r2SCAN run on TaNb2N3 (Immm), at 2 gigapascals finished: unit cell dimension a = 3.106 angstrom, b = 4.394 angstrom, length of lattice vector c = 9.399 angstrom, crystal density = 10.59 g cm⁻³, average nearest-neighbor distance = 2.171 angstrom, d_min(Ta–first shell) = 2.139 angstrom
PBE run on NaLiTa2O6 (R3), -1.5% uniaxial strain along [0001] finished: unit cell dimension a = 5.419 angstrom, length of lattice vector c = 13.69 angstrom, crystal density = 6.982 g cm⁻³, average nearest-neighbor distance = 2.005 angstrom, d_min(Na–first shell) = 2.317 angstrom, maximum distance from Na to its first-shell neighbors = 2.592 angstrom
PBE+U run on Hg2CrO3 (C2/c) finished: unit cell dimension a = 15.45 angstrom, b = 9.237 angstrom, length of lattice vector c = 5.109 angstrom, conventional unit-cell parameter β = 101.8 deg
PBEsol run on GeSb2Se2Te2 (Imm2) finished: unit cell dimension a = 5.802 angstrom, b = 5.872 angstrom, length of lattice vector c = 11.66 angstrom, crystal density = 6.099 g cm⁻³, average nearest-neighbor distance = 2.716 angstrom